1. the gas-phase reaction SiMe2Cl2 + NH3 → SiMeCl2(NH2) + CH4: CCSD(T)//PBE0-D3(BJ) ΔH_rxn at 298 K -59.3 kJ/mol
2. metathesis reaction MoO₂Cl₂ + SiH₂Cl₂ → MoH(O)₂Cl + SiHCl₃ in the gas phase: CCSD(T)//ωB97X-D3(BJ) (remark: not checked against measurements) Δ_rH(298 K) 36.4 kJ/mol
3. gas-phase reaction As(NMe2)3 + HF → AsF(NMe2)2 + HNMe2: r²SCAN-D4//PBE0-D3(BJ) (remark: not checked against measurements) ΔH_rxn at 298 K -58.0 kJ/mol
4. gas-phase reaction Al(CH3CH(CH3)O)(CH3)2 + cyclo[OSiH2OSiH2OSiH2] → Al(OSiH2OSiH2OSiH2OCH(CH3)2)(CH3)2, second reactant: a molecular model of a siloxane ring of three Si; surface modeled: silica: PW6B95-D3(BJ)//ωB97X-D3(BJ) (remark: not checked against measurements; the new group bends back onto the metal, which a surface may not allow; the bond is only partly broken in the product) Δ_rH(298 K) -126.4 kJ/mol
5. the gas-phase insertion BCl3 + SiF2 → BCl2SiClF2: ωB97M-V//ωB97X-D3(BJ) Δ_rH(298 K) -126.4 kJ/mol, Gibbs free energy change for the reaction at 100 °C and 1 bar -71.9 kJ/mol, Gibbs free energy change for the reaction at 200 °C and 1 bar -56.5 kJ/mol, Gibbs free energy change for the reaction at 300 °C and 1 bar -41.3 kJ/mol, Gibbs free energy change for the reaction at 400 °C and 1 bar -26.1 kJ/mol
6. gas-phase reaction WF6 → WF5 + F: r²SCAN+rVV10//PBE0-D3(BJ) Δ_rH(298 K) 527.5 kJ/mol
7. gas-phase reaction HfCpCl3 + Si(NH2)4 → Hf(NHSi(NH2)3)Cl3 + CpH, second reactant: a molecular model of an amino group; surface modeled: silicon nitride: PBE0-D3(BJ)//ωB97X-D3(BJ) (remark: not checked against measurements; the pair has a much lower bound form, so the molecule may stay on the site instead; the new group bends back onto the metal, which a surface may not allow) Δ_rH(298 K) 14.9 kJ/mol
8. the gas-phase reaction Te(SiMe3)2 + H2O → Te(SiMe3)(OH) + SiHMe3: PBE0-D3(BJ) (remark: not checked against measurements) ΔH_rxn at 298 K 149.8 kJ/mol, entropy of reaction at 298 K and 1 bar 37 J/(mol K)
9. the gas-phase reaction RuO4 + Si(OH)(NH2)3 → RuO3(OSi(NH2)3)(OH), second reactant: a molecular model of a silanol on nitride; surface modeled: silicon nitride: PBE0-D3(BJ)//ωB97X-D3(BJ) (remark: not checked against measurements; a species has a lower, rearranged form) Δ_rH(298 K) 86.0 kJ/mol
10. gas-phase reaction Nb(N(CH3)2)5 → NbH(N(CH3)2)4 + CH3NCH2: rev-vdW-DF2//PBE0-D3(BJ) (remark: not checked against measurements) Δ_rH(298 K) 151.8 kJ/mol
11. gas-phase reaction Al(CH2CHCH2)Cl2 → AlCl2 + CH2CHCH2: ωB97M(2)//PBE0-D3(BJ) (remark: not checked against measurements) Δ_rH(298 K) 282.8 kJ/mol
12. the gas-phase reaction MoO2Cl → MoO2 + Cl: r²SCAN+rVV10//PBE0-D3(BJ) Δ_rH(298 K) 453.3 kJ/mol